TASK on r2SCAN geometries gives W-doped β-Ga₂O₃ (C2/m, 2.5% of Ga sites substituted, 9.5×10²⁰ cm⁻³) (periodic array of neutral dopants, site beside 6 O, at the undoped r2SCAN lattice, no spin-orbit coupling) (remark: not checked against measurements) a theoretical mean energy of the lowest majority-spin W d level in the gap (above the valence band edge) of 3.33 eV, a theoretical bottom of the lowest majority-spin W d level in the gap (above the valence band edge) of 3.32 eV, a theoretical top of the lowest majority-spin W d level in the gap (above the valence band edge) of 3.33 eV, a filling of the lowest majority-spin W d level in the gap of 100 % and a share on W of the lowest majority-spin W d level in the gap of 81 %.